Calculated properties

[LDA on r2SCAN+rVV10 geometries] unsupported (-111) nanosheet comprising 6 cationic layers of m-HfO2 (P21/c), both faces carrying 2 H2O each, La-doped (2 La for Hf, 1 V_O) per 44 Å² cell, dopants just beneath the outermost cation layer (remark: the same calculation in r2SCAN+rVV10 missed its lab check): relative energy of La at this site vs. the film center (negative if more stable here) = -0.233 eV per La